Task: estimate the r2SCAN meta-GGA result for La2ZnTi2O8 (P-4m2).
Answer: distance to the next valence band 0.00 eV

Q: What does r2SCAN+rVV10 give for K3Bi2ScS6 (C2/m)?
A: The distance to the next valence band is 0.40 eV.

Task: estimate the r2SCAN+rVV10 result for C7H12Cl6N6O6 (C2).
Answer: distance to the next valence band 0.30 eV

Q: What does r2SCAN+rVV10 give for Ba2OBrF (P3m1)?
A: The distance to the next valence band is 0.04 eV.